Computed values

GGA-PBE predicts that NbMoN2(11-20) surface (space group P63/mmc) (5.8-Å-thick slab) has a density of states within about 0.2 eV of the Fermi level of 0.460 states/eV per atom.
PET-OMAD-S+D3(BJ) (machine-learned potential) gives BiSbSeTe2 (space group R3m) a volume of 28.9 Å³ per atom.
r²SCAN predicts that a neutral Ru vacancy in LaRu2Si2 (space group I4/mmm) (periodic cell with 25 atoms) has a density of states within about 0.4 eV of the Fermi level of 0.517 states/eV per atom.
r²SCAN predicts that a (101) film of Hf2Si (about 10 Å thick, with Ge for the outermost Si) has a work function of 3.45 eV.
GGA-PBEsol gives alpha-gadolinium metal(0001) surface (8.5-Å-thick slab) a magnetic moment of 7.85 μB per atom.
GGA-PBEsol gives the (100) surface of InGa2PSb2 (space group I-4m2) (6.4 Å film) (remark: doubtful) a work function of 4.68 eV.
LDA gives yttrium orthoniobate(001) surface (space group P2/c) (5.3-Å-thick slab) an electron affinity of 3.41 eV.
GGA-PBEsol predicts that a (001) film of TiSi2 (about 11 Å thick, with V for the outermost Ti) has a work function of 4.14 eV.